Formula & Case & Method & Remark & Result \\
\hline
free-standing (110) slab of tetragonal (P42/nmc) ZrO$_{2}$ with 4 cation layers & hkl in the 3.6 × 3.6 × 5.2 Å cell setting, 2 H$_{2}$O/26 Å² adsorbed on each face & one-shot HSE06 on r²SCAN+rVV10 orbitals and geometries & not checked against measurements; sensitive to the arrangement of H; the k-mesh can miss a band edge & electron affinity from the bulk CBM, averaged over both surfaces 0.91 eV \\
freestanding (111)-oriented Hf$_{0.5}$Zr$_{0.5}$O$_{2}$ thin film 4 cation layers thick, cut from the ferroelectric orthorhombic Pca2_1 phase & polar direction c, Hf/Zr/Hf/Zr plane sequence, 1×2 slab cell, O²⁻ addition (positive face) and removal (negative face), 1 of each per 91 Å² cell & r²SCAN+rVV10 & not checked against measurements; the k-mesh can miss a band edge & electron affinity χ of the positively poled surface, referenced to the bulk conduction band minimum 2.77 eV; EA (bulk band edge, negative polar face) 2.59 eV \\